1. SrGaAs (P3m1): BEEF-vdW C33 48.10 GPa, C44 28.44 GPa, νH 0.261, polycrystalline P-wave velocity 3.650 km s⁻¹, speed of sound (shear waves, polycrystal) 2.077 km s⁻¹, elastic Debye temperature θD 228.0 K
2. Hf2CoPtGe2 (P3m1): GGA-PBEsol C33 217.1 GPa, C44 89.88 GPa, intraband plasma frequency ωp (isotropic average) 2.503 eV, bare in-plane plasma frequency ωp,ab 2.828 eV, intraband plasma energy for polarisation parallel to the c axis 1.677 eV, ⟨ρλ⟩ (orientational average) 24.95 10⁻¹⁶ Ω m²
3. ordered Cd0.5Hg0.25Zn0.25Te (P3m1): GGA-PBEsol C33 76.50 GPa, C44 13.25 GPa, νH 0.339, polycrystalline P-wave velocity 3.157 km s⁻¹, speed of sound (shear waves, polycrystal) 1.559 km s⁻¹, elastic Debye temperature θD 163.1 K
4. HfNbSe2Te2 (P-3m1): rVV10 C33 49.40 GPa, C44 15.29 GPa, νH 0.236
5. ordered Hf0.5Zr1.5P (I4mm): GGA-PBEsol C33 300.5 GPa, C44 67.71 GPa, intraband plasma frequency ωp (isotropic average) 4.301 eV, bare in-plane plasma frequency ωp,ab 4.714 eV, intraband plasma energy for polarisation parallel to the c axis 3.321 eV, ⟨ρλ⟩ (orientational average) 13.67 10⁻¹⁶ Ω m²
6. ordered Mg0.5Hg0.5SiP2 (I-4): r2SCAN meta-GGA C33 108.8 GPa, C44 56.74 GPa, νH 0.284, polycrystalline P-wave velocity 5.881 km s⁻¹, speed of sound (shear waves, polycrystal) 3.232 km s⁻¹, elastic Debye temperature θD 389.1 K
7. CoPdSn4 (P4/mmm): GGA-PBEsol C33 151.3 GPa, C44 35.92 GPa, νH 0.329, polycrystalline P-wave velocity 4.164 km s⁻¹, speed of sound (shear waves, polycrystal) 2.100 km s⁻¹, elastic Debye temperature θD 255.7 K
8. Ta2VC3 (P4/mmm): GGA-PBEsol C33 710.7 GPa, C44 178.6 GPa, νH 0.225, polycrystalline P-wave velocity 7.233 km s⁻¹, speed of sound (shear waves, polycrystal) 4.311 km s⁻¹, elastic Debye temperature θD 652.0 K
9. Pt4Pb (I4/m): GGA-PBEsol C33 233.2 GPa, C44 8.79 GPa, νH 0.466, polycrystalline P-wave velocity 3.394 km s⁻¹, speed of sound (shear waves, polycrystal) 0.851 km s⁻¹, elastic Debye temperature θD 113.6 K
10. BaPt3B2 (P6/mmm): GGA-PBEsol C33 285.7 GPa, C44 85.08 GPa, intraband plasma frequency ωp (isotropic average) 4.880 eV, bare in-plane plasma frequency ωp,ab 3.697 eV, intraband plasma energy for polarisation parallel to the c axis 6.640 eV, ⟨ρλ⟩ (orientational average) 14.83 10⁻¹⁶ Ω m²
11. ZnSnSe3 (R-3): GGA-PBEsol C33 22.71 GPa, C44 4.56 GPa, νH 0.306
12. InMg5 (P4/mmm): HSE06 hybrid DFT C33 60.19 GPa, C44 21.30 GPa, νH 0.296, polycrystalline P-wave velocity 4.665 km s⁻¹, speed of sound (shear waves, polycrystal) 2.512 km s⁻¹, elastic Debye temperature θD 293.0 K
13. Hf2V3Rh (R-3m): GGA-PBEsol C33 286.7 GPa, C44 79.17 GPa, intraband plasma frequency ωp (isotropic average) 2.990 eV, bare in-plane plasma frequency ωp,ab 2.849 eV, intraband plasma energy for polarisation parallel to the c axis 3.254 eV, ⟨ρλ⟩ (orientational average) 18.21 10⁻¹⁶ Ω m²
14. Sc6PdAuIn4 (I4/mmm): GGA-PBEsol C33 90.78 GPa, C44 55.89 GPa, νH 0.336, polycrystalline P-wave velocity 4.238 km s⁻¹, speed of sound (shear waves, polycrystal) 2.107 km s⁻¹, elastic Debye temperature θD 257.0 K
15. ZrPtNiGa (P-6m2): GGA-PBEsol C33 302.7 GPa, C44 58.92 GPa, νH 0.341, polycrystalline P-wave velocity 4.906 km s⁻¹, speed of sound (shear waves, polycrystal) 2.409 km s⁻¹, elastic Debye temperature θD 322.0 K
16. W4Ru (I4/mmm): GGA-PBEsol C33 411.9 GPa, C44 136.7 GPa, intraband plasma frequency ωp (isotropic average) 6.214 eV, bare in-plane plasma frequency ωp,ab 6.334 eV, intraband plasma energy for polarisation parallel to the c axis 5.966 eV, ⟨ρλ⟩ (orientational average) 5.968 10⁻¹⁶ Ω m²
17. NaRhTe2 (R-3m): GGA-PBEsol C33 46.53 GPa, C44 15.55 GPa, νH 0.293, polycrystalline P-wave velocity 3.407 km s⁻¹, speed of sound (shear waves, polycrystal) 1.844 km s⁻¹, elastic Debye temperature θD 209.7 K
18. ZrSn2Se6 (R-3): rVV10 C33 32.58 GPa, C44 6.60 GPa, νH 0.332
19. Ag3Cu (P4/mmm): r2SCAN meta-GGA C33 128.3 GPa, C44 51.15 GPa, νH 0.367, polycrystalline P-wave velocity 3.941 km s⁻¹, speed of sound (shear waves, polycrystal) 1.805 km s⁻¹, elastic Debye temperature θD 241.0 K
20. Ru2CoAl3 (P4/mmm): HSE06 hybrid DFT C33 385.9 GPa, C44 128.9 GPa, νH 0.245, polycrystalline P-wave velocity 7.164 km s⁻¹, speed of sound (shear waves, polycrystal) 4.163 km s⁻¹, elastic Debye temperature θD 591.8 K
21. MgYAu2Zn2 (P-3m1): GGA-PBEsol C33 111.9 GPa, C44 26.74 GPa, intraband plasma frequency ωp (isotropic average) 5.972 eV, bare in-plane plasma frequency ωp,ab 6.029 eV, intraband plasma energy for polarisation parallel to the c axis 5.855 eV, ⟨ρλ⟩ (orientational average) 10.85 10⁻¹⁶ Ω m²
22. HgZnSi2Bi4 (I-4): GGA-PBEsol C33 57.09 GPa, C44 22.65 GPa, νH 0.329, polycrystalline P-wave velocity 2.964 km s⁻¹, speed of sound (shear waves, polycrystal) 1.498 km s⁻¹, elastic Debye temperature θD 157.9 K
23. TiMoSSe3 (P3m1): rVV10 C33 50.18 GPa, C44 7.74 GPa, νH 0.291
24. CaBi2O6 (P-31m): GGA-PBEsol C33 85.70 GPa, C44 39.30 GPa, νH 0.298, polycrystalline P-wave velocity 4.503 km s⁻¹, speed of sound (shear waves, polycrystal) 2.414 km s⁻¹, elastic Debye temperature θD 327.2 K
25. Ga3AlN3P (R3m): GGA-PBEsol C33 293.7 GPa, C44 69.36 GPa, νH 0.268, empirical Vickers hardness estimate 12.34 GPa, polycrystalline P-wave velocity 7.265 km s⁻¹, speed of sound (shear waves, polycrystal) 4.091 km s⁻¹
26. Cr3MnGa2 (P4mm): HSE03 C33 296.6 GPa, C44 131.1 GPa, νH 0.253, polycrystalline P-wave velocity 6.871 km s⁻¹, speed of sound (shear waves, polycrystal) 3.951 km s⁻¹, elastic Debye temperature θD 571.0 K
27. ZrHfMo (P3m1): GGA-PBEsol C33 190.8 GPa, C44 53.49 GPa, intraband plasma frequency ωp (isotropic average) 4.867 eV, bare in-plane plasma frequency ωp,ab 3.695 eV, intraband plasma energy for polarisation parallel to the c axis 6.616 eV, ⟨ρλ⟩ (orientational average) 9.477 10⁻¹⁶ Ω m²
28. CsYSeTe (R3m): GGA-PBEsol C33 68.27 GPa, C44 16.87 GPa, νH 0.268, polycrystalline P-wave velocity 3.324 km s⁻¹, speed of sound (shear waves, polycrystal) 1.871 km s⁻¹, elastic Debye temperature θD 190.3 K
29. BaAu (P63/mmc): GGA-PBEsol C33 18.87 GPa, C44 4.02 GPa, ω_max(Γ) of the simulation cell 114.9 cm-1, νH 0.336, polycrystalline P-wave velocity 2.094 km s⁻¹, speed of sound (shear waves, polycrystal) 1.040 km s⁻¹
30. Ti2IrSi2 (P4/mbm): GGA-PBEsol C33 272.2 GPa, C44 127.0 GPa, νH 0.236, polycrystalline P-wave velocity 6.746 km s⁻¹, speed of sound (shear waves, polycrystal) 3.964 km s⁻¹, elastic Debye temperature θD 538.0 K
31. Ti3VCN3 (P4mm): GGA-PBEsol C33 645.5 GPa, C44 178.2 GPa, νH 0.223, polycrystalline P-wave velocity 10.10 km s⁻¹, speed of sound (shear waves, polycrystal) 6.029 km s⁻¹, elastic Debye temperature θD 947.8 K
32. Mg3PtAl3Ge2 (P-62m): HSE06 hybrid DFT C33 146.0 GPa, C44 49.70 GPa, νH 0.260, polycrystalline P-wave velocity 5.456 km s⁻¹, speed of sound (shear waves, polycrystal) 3.109 km s⁻¹, elastic Debye temperature θD 395.8 K